HISS gives the (100) face of ScAsS [P4/nmm, #129] (9.1 Å film) a calculated energy band gap of 0.00 eV.

DFT-r2SCAN predicts that the (10-10) face of Ti2AlN MAX phase (12.8 Å film) has a vacuum work function of 3.85 eV.

DFT (LDA) gives Sr6SnGeO2 [Imm2, #44] a mixing enthalpy with respect to Imma Sr3GeO and Imma Sr3SnO of 6.799 meV/atom.

SG4 gives substitutional zirconium on the niobium site (Zr_Nb) in 1T-niobium(IV) selenide [P-3m1, #164] (11.1% Zr) an electronic density of states near the Fermi level (within about 0.4 eV) of 0.539 states/eV per atom.

DFT-r2SCAN predicts that Mn4C [Pm-3m, #221] has an electronic density of states near the Fermi level (within about 0.4 eV) of 0.737 states/eV per atom and an electron spin polarization in an energy window around EF of -29.49 %.

optB88-vdW gives the (100) face of Rh3Cu [I4/mmm, #139] (3.7 Å film) an electronic density of states near the Fermi level (within about 0.2 eV) of 1.872 states/eV per atom.

DFT (LDA) predicts that the (11-20) surface of BaIrIn2 [R3m] (4.7 Å film) (remark: doubtful: it includes the strain energy of another functional's geometry) has a specific surface energy of 0.89 J/m2.

DFT-HSE06 predicts that the (100) face of GdZnAsO [P4/nmm, #129] (7.9 Å film) has an E_vac − E_CBM of 2.46 eV.

DFT-HSE06 gives a (010) film of Hf3Pd2NiGaAl2 (about 12 Å thick ({10-10} on the underlying hexagonal axes), with Cu for the outermost Pd) an electronic density of states near the Fermi level (within about 0.2 eV) of 0.424 states/eV per atom.

DFT (LDA) gives Sc3GaO [Pm-3m, #221] an electronic density of states near the Fermi level (within about 0.4 eV) of 0.640 states/eV per atom.

SOGGA11 gives the neutral oxygen vacancy (V_O) in InCu3O2 [Pccm, #49] (24-atom cell, from the pure elements) (remark: doubtful: it includes the strain energy of another functional's geometry) a formation enthalpy of 1.34 eV.

PBEsol+SOC predicts that substitutional chlorine on the oxygen site (Cl_O) (next to 1 Cr and 2 Sc) in Sc2IrCrO8 [Cmmm, #65] (12.5% Cl) has an electronic density of states near the Fermi level (within about 0.4 eV) of 0.410 states/eV per atom, a cell spin magnetic moment of 1.701 Bohr magnetons, a highest spin magnetic moment among all atomic sites of 1.977 Bohr magnetons and a magnitude of the largest atomic orbital magnetic moment of 0.159 Bohr magnetons.

SevenNet-l3i5 (machine-learned potential) gives Pb substituting for Rh in Ca2Rh [Fm-3m] (1 in 16) an energy of substitution of -0.28 eV.

PET-MAD-S 1.6 (machine-learned potential) gives substitutional cadmium on the zinc site (Cd_Zn) in La6CoZn2 [P-62m, #189] (1 in 6) an energy of substitution of -0.14 eV.

MACE-MPA-0 (machine-learned potential) gives LaZn3Ge [Fmm2, #42] a K0 of 75 GPa.

DFT-PBEsol gives In4FeRu3Ga4 [Imm2, #44] an electronic density of states near the Fermi level (within about 0.4 eV) of 0.497 states/eV per atom, an electron spin polarization in an energy window around EF of 7.80 % and a highest spin magnetic moment among all atomic sites of 1.220 Bohr magnetons.

DFT-HSE06 predicts that substitutional chromium on the vanadium site (Cr_V) in a sheet of VPdTe4 (1 in 6) has an electronic density of states near the Fermi level (within about 0.4 eV) of 0.303 states/eV per atom, an electron spin polarization in an energy window around EF of 6.63 %, a cell spin magnetic moment of 8.371 Bohr magnetons and a highest spin magnetic moment among all atomic sites of 2.968 Bohr magnetons.

DFT-HSE06 predicts that the neutral hafnium vacancy (V_Hf) (site 2 of 4) in a sheet of Hf4ZrSTe9 (30-atom cell, from the pure elements) (remark: doubtful: it includes the strain energy of another functional's geometry) has a formation enthalpy of 4.82 eV.

DFT-r2SCAN predicts that substitutional tin on the gallium site (Sn_Ga) in LaY2Ga6 [P-31m, #162] (1 in 18) has an a of 7.349 Å, a length of lattice vector c of 4.269 Å, a doped-site bond distance d_avg, averaged over the 3 nearest neighbours of 2.587 Å and an atomic volume change ΔΩ/Ω0 of 1.390 %.

N12 predicts that a neutral Ga interstitial in La2Pt3NiGa4 [P-4m2] (30-atom cell, from the pure elements) (remark: doubtful: it includes the strain energy of another functional's geometry) has a formation enthalpy of 0.47 eV.

DFT-HSE06 gives PbZnSe2 [P63mc, #186] a calculated width of the largest electronic gap close to EF of 1.195 eV and a calculated E_LUMO − E_HOMO of 1.195 eV.

BEEF-vdW gives As substituting for S (site 3 of 4) in Ca2GeS4 [P21] (1 in 16) a cell spin magnetic moment of 0.999 Bohr magnetons and a highest spin magnetic moment among all atomic sites of 0.346 Bohr magnetons.

DFT-PBEsol gives ZrPdGe [P21/m, #11] an electronic density of states near the Fermi level (within about 0.4 eV) of 0.359 states/eV per atom.

DFT-r2SCAN predicts that the (010) surface of AgInSTe [Cc] (8.6 Å film) has an IP of 5.74 eV.